{"compound": "RbTm5S8", "space_group": "C2/m", "method": "r2SCAN+rVV10", "density [g/cm³]": 5.56, "energy above competing phases [meV/atom]": 8}
{"compound": "Ac2Al9", "space_group": "Cmcm, #63", "method": "DFT (r2SCAN)", "density [g/cm³]": 4.80, "energy above competing phases [meV/atom]": 17, "cohesive energy [eV/atom]": 3.88, "states at Fermi level [per eV per atom]": 0.38}
{"compound": "MnFe3BTe2Cl2", "space_group": "P3m1, #156", "method": "DFT (r2SCAN)", "density [g/cm³]": 5.05, "energy above competing phases [meV/atom]": 143, "cohesive energy [eV/atom]": 3.91, "states at Fermi level [per eV per atom]": 0.28}
{"compound": "Mn2InN", "space_group": "I4/mmm, #139", "method": "DFT (r2SCAN)", "density [g/cm³]": 6.82, "energy above competing phases [meV/atom]": 25, "cohesive energy [eV/atom]": 3.77, "states at Fermi level [per eV per atom]": 0.41}
{"compound": "beta-MoGe2", "space_group": "I4/mmm", "method": "r2SCAN+rVV10", "density [g/cm³]": 8.95, "energy above competing phases [meV/atom]": 38, "cohesive energy [eV/atom]": 4.85, "states at Fermi level [per eV per atom]": 0.11, "measured": "density 8.91 g/cm³ (β, MoSi2 type, calculated from X-ray cell)"}
{"compound": "SbB4As3O16", "space_group": "I-4", "method": "r2SCAN0", "density [g/cm³]": 3.81, "energy above competing phases [meV/atom]": 53}
{"compound": "Sc3VO", "space_group": "P4/mmm, #123", "method": "DFT (r2SCAN)", "density [g/cm³]": 3.81, "energy above competing phases [meV/atom]": 66, "cohesive energy [eV/atom]": 5.14, "states at Fermi level [per eV per atom]": 0.50}
{"compound": "CuInZrSe2S", "space_group": "Pnma, #62", "method": "r2SCAN+rVV10", "density [g/cm³]": 5.60, "energy above competing phases [meV/atom]": 57, "cohesive energy [eV/atom]": 4.55}
{"compound": "Zn23Be2S24", "space_group": "Cm, #8", "method": "DFT (r2SCAN)", "density [g/cm³]": 4.07, "energy above competing phases [meV/atom]": 38, "cohesive energy [eV/atom]": 3.24}
{"compound": "Rb2GdScO4", "space_group": "Pbcm", "method": "DFT (r2SCAN)", "density [g/cm³]": 5.63, "energy above competing phases [meV/atom]": 19, "cohesive energy [eV/atom]": 5.49}
{"compound": "Hf10Ga4Sn3N", "space_group": "P31m", "system": "no spin", "method": "DFT (r2SCAN)", "density [g/cm³]": 11.68, "cohesive energy [eV/atom]": 5.58, "states at Fermi level [per eV per atom]": 0.414}
{"compound": "ScHfN2", "space_group": "R-3m, #166", "method": "DFT (r2SCAN)", "density [g/cm³]": 9.10, "cohesive energy [eV/atom]": 7.10, "states at Fermi level [per eV per atom]": 0.22}
{"compound": "YHf2Au7", "space_group": "Pmmn, #59", "method": "DFT (r2SCAN)", "density [g/cm³]": 15.81, "energy above competing phases [meV/atom]": 25, "cohesive energy [eV/atom]": 4.72, "states at Fermi level [per eV per atom]": 0.42}
{"compound": "RbTb2AsTe2", "space_group": "P-3m1", "method": "r2SCAN+rVV10", "density [g/cm³]": 6.33, "energy above competing phases [meV/atom]": 36}
{"compound": "Ag2AuTaTe4", "space_group": "P-42m, #111", "method": "r2SCAN+rVV10", "density [g/cm³]": 7.31, "energy above competing phases [meV/atom]": 4, "cohesive energy [eV/atom]": 3.73}
{"compound": "Tl3NbS4", "space_group": "I-43m, #217", "method": "r2SCAN+rVV10", "density [g/cm³]": 6.22, "energy above competing phases [meV/atom]": -38, "cohesive energy [eV/atom]": 4.04}
{"compound": "PbHfS3", "space_group": "Pnma", "method": "DFT (r2SCAN)", "density [g/cm³]": 6.59, "energy above competing phases [meV/atom]": -14, "cohesive energy [eV/atom]": 4.97, "measured": "density 6.84 g/cm³ (orthorhombic, X-ray density)"}
{"compound": "TaSeCl", "space_group": "C2/m", "method": "vdW-DF-cx", "density [g/cm³]": 7.58, "energy above competing phases [meV/atom]": 26, "states at Fermi level [per eV per atom]": 0.19}
{"compound": "ScAgAl3", "space_group": "Cmmm, #65", "method": "DFT (r2SCAN)", "density [g/cm³]": 4.45, "energy above competing phases [meV/atom]": 155, "cohesive energy [eV/atom]": 3.76, "states at Fermi level [per eV per atom]": 0.55}
{"compound": "Cs13Pd5C12", "space_group": "R-3, #148", "method": "DFT (r2SCAN)", "density [g/cm³]": 4.10, "energy above competing phases [meV/atom]": 89, "cohesive energy [eV/atom]": 3.99}
{"compound": "Ag2SiAs2", "space_group": "I-42d", "method": "r2SCAN+rVV10", "density [g/cm³]": 6.44, "energy above competing phases [meV/atom]": 63, "cohesive energy [eV/atom]": 3.46}
{"compound": "Sr2Nb3Ru8Sn5", "space_group": "I4/mmm, #139", "method": "r2SCAN+rVV10", "density [g/cm³]": 8.97, "energy above competing phases [meV/atom]": -12, "cohesive energy [eV/atom]": 5.71, "states at Fermi level [per eV per atom]": 0.29}
{"compound": "Cs6PtGa4S10", "space_group": "P-1", "method": "DFT (r2SCAN)", "density [g/cm³]": 3.95, "energy above competing phases [meV/atom]": 8, "cohesive energy [eV/atom]": 3.62}
{"compound": "Cs4La7Th5Ge10Se14", "space_group": "P3m1", "method": "DFT (r2SCAN)", "density [g/cm³]": 6.03, "energy above competing phases [meV/atom]": 138, "cohesive energy [eV/atom]": 4.83, "states at Fermi level [per eV per atom]": 0.19}